Calculated properties

r2SCAN+rVV10 with HSE06 band edges run on CuZn(110)/PbWO₄(001) (scheelite structure) finished: Φ_Bn = 1.24 eV
r2SCAN+rVV10 run on W(110)/LaAlO₃(112̄0) (rhombohedral perovskite structure) (remark: this method failed a lab check: a work of adhesion's change between two substrates) finished: work of separation W_sep = 1.76 J m⁻², adhesion work (no more than twice the surface energy of the metal) = 1.76 J m⁻², angle of contact = 123 deg
r²SCAN run on C54-TiSi₂(111)/Si(001) interface with C substituted for Si, 1.12×10¹⁴ per cm² (remark: another sort of site lies lower; a lone dopant may differ; an idealized interface; this method failed its lab check) finished: E_seg (from bulk Si) = -1.28 eV, segregation energy from bulk C54-TiSi₂ = -2.71 eV, dopant transfer energy from bulk Si to bulk C54-TiSi₂ = 1.43 eV, Δφ_Bn, doped minus clean interface = -0.01 eV
r2SCAN+rVV10 with HSE06 band edges run on C2/c Nb2O5(100) on P-3m1 SrMg2Sb2(0001) finished: barrier height for holes going from Nb₂O₅ to SrMg₂Sb₂ = -4.00 eV, barrier height for electrons going from SrMg₂Sb₂ to Nb₂O₅ = -1.19 eV
r2SCAN with hybrid band edges run on amorphous Al₀.₆Dy₀.₄O₁.₅/4H-SiC stack (remark: a learned potential made the glass; 4f levels left out) finished: barrier height for holes going from 4H-SiC to Al₀.₆Dy₀.₄O₁.₅ = 2.567 eV
r2SCAN+rVV10 run on cubic CdS(110)/tetragonal InGaAs₂(112) [zincblende (110)], fit 2 finished: ideal work of separation = 1.30 J m⁻², shortest interfacial contact distance = 2.36 Å, interfacial dipole = 0.18 eV
r2SCAN+rVV10 run on hexagonal Al₅C₃N(0001)/monoclinic AlGa₃N₄(010) [wurtzite (11-20)] finished: work of separation W_sep = 1.46 J m⁻², shortest interfacial contact distance = 1.90 Å, interfacial dipole = -0.87 eV
r2SCAN+rVV10 with HSE06 band edges run on R-3m NaYS2(0001) on R-3m CuInO2(01-12) finished: barrier height for holes going from NaYS₂ to CuInO₂ = -0.05 eV, barrier height for electrons going from CuInO₂ to NaYS₂ = 1.44 eV
r2SCAN with hybrid band edges run on amorphous Hf₀.₉Sr₀.₁O₁.₆₃N₀.₁₈/4H-SiC stack (remark: a learned potential made the glass; this method failed a lab check: barrier for electrons) finished: barrier height for electrons going from 4H-SiC to Hf₀.₉Sr₀.₁O₁.₆₃N₀.₁₈ = 0.368 eV
r2SCAN+rVV10 run on TiSe₂ contact to single-layer MoSSe (S side down) finished: work per unit area to rigidly separate the interface = 0.279 J m⁻², interface distance d = 3.36 Å, contact work function = 5.519 eV, change in vacuum level upon adsorption of the 2D material = -0.802 eV
r2SCAN+rVV10 run on hexagonal Pt₂Si₃(0001)/hexagonal V₂AlC(0001) finished: work of separation W_sep = 4.35 J m⁻², shortest interfacial contact distance = 2.39 Å, ΔΦ (Pt₂Si₃ relative to V₂AlC) = -0.41 eV
r2SCAN+rVV10 run on orthorhombic LaYO₃(110)/single-layer WSe₂ (remark: it rests on a soft mode; an idealized interface; this method failed its lab check) finished: inverse interface capacitance with both electronic and lattice screening = 6.3 m²/F, added EOT (electronic + ionic response) = 2.2 Å